* chalcopyrite-type CuPN2, Pt replacing Cu (Pt_Cu), 1 of 8 replaced: SevenNet-l3i5 (machine-learned potential) substitution energy 2.60 eV
* Sn5S6 (#12), (0 1 0) surface, 16.9-Å-thick slab: BEEF-vdW electron affinity 4.76 eV
* MoNi2 (#139), (0 0 1) surface, 10.7-Å-thick slab: r2SCAN+rVV10 density of states within about 0.2 eV of the Fermi level 0.997 states/eV per atom
* Sc6PtSe5 (#12): DFT-PBEsol density of states within about 0.4 eV of the Fermi level 0.477 states/eV per atom, shear modulus (Hill average) 48.94 GPa, Young's modulus (Hill average) 122.8 GPa, Poisson's ratio (Hill average) 0.254, longitudinal speed of sound in a polycrystal 4.974 km/s, transverse speed of sound in a polycrystal 2.855 km/s